Simulation summary

GeSiO4 [C2, monoclinic], -1.5% [001] uniaxial strain, lateral dimensions fixed by PET-OMat-S (machine-learned potential) => total energy per atom referenced to zero strain 0.931 meV/atom, uniaxial normal stress (compression negative) -1.190 GPa
delafossite AgTaN2 [R-3m], +2% biaxial strain in the (0001) plane by r²SCAN => mh* (harmonic average over directions) 0.342 m₀, total energy per atom referenced to zero strain 13.04 meV/atom, mean in-plane stress (negative in compression) 7.747 GPa